According to r²SCAN, the ordered CaHf0.5Zr0.5O3(001) surface in #14 (against: GaAs) (remark: from the mean of two faces 1.4 eV apart; about 1.2 eV more on a face of like energy) has an ionisation energy I at the semilocal level of 5.66 eV and a CBM depth below vacuum (semi-local functional) of 0.86 eV.
At the r²SCAN+rVV10 level, the Ba2CdTeO6(101) surface in #87 (against: water) (remark: about 1.7 eV more on a face of like energy) shows an ionisation energy I at the semilocal level of 4.77 eV and a CBM depth below vacuum (semi-local functional) of 2.78 eV.
At the r²SCAN level, the La2WO6(102) surface in #19 (against: GaAs) (remark: about 0.5 eV more on a face of like energy) shows an ionisation energy I at the semilocal level of 6.19 eV and a CBM depth below vacuum (semi-local functional) of 2.36 eV.
At the r²SCAN+rVV10 level, the Rb2CuAlAs2(010) surface in #72 shows an ionisation energy I at the semilocal level of 1.59 eV and a CBM depth below vacuum (semi-local functional) of 0.76 eV.
According to r²SCAN+rVV10, the (0001) surface of Cs3NaW2S8 in P-3m1 (against: water) has an ionisation energy I at the semilocal level of 5.73 eV and a CBM depth below vacuum (semi-local functional) of 3.41 eV.
At the r²SCAN+rVV10 level, the FrCsS(101) surface in #129 shows an ionisation energy I at the semilocal level of 2.75 eV and a CBM depth below vacuum (semi-local functional) of 0.85 eV.
At the r²SCAN+rVV10 level, the (110) surface of FeHfTe in F-43m (atoms: as cut) shows an ionisation energy I at the semilocal level of 4.14 eV and a CBM depth below vacuum (semi-local functional) of 2.74 eV.
At the r²SCAN+rVV10 level, the HfNF(001) surface in #59 shows an ionisation energy I at the semilocal level of 5.55 eV and a CBM depth below vacuum (semi-local functional) of 2.86 eV.
According to r²SCAN+D3, the Ba2CuScO3Te(001) surface in #129 has an ionisation energy I at the semilocal level of 1.97 eV and a CBM depth below vacuum (semi-local functional) of 0.51 eV.
According to r²SCAN, the BeGeN2(010) surface in #33 has an ionisation energy I at the semilocal level of 6.42 eV and a CBM depth below vacuum (semi-local functional) of 2.28 eV.
According to r²SCAN+rVV10, the ordered Rb0.25Na0.25Li1.5Si2O5(001) surface in #12 has an ionisation energy I at the semilocal level of 5.25 eV and a CBM depth below vacuum (semi-local functional) of 0.51 eV.
According to r²SCAN, the Lu2MgGeO6(11-2) surface in #14 (against: GaAs) has an ionisation energy I at the semilocal level of 7.43 eV and a CBM depth below vacuum (semi-local functional) of 1.93 eV.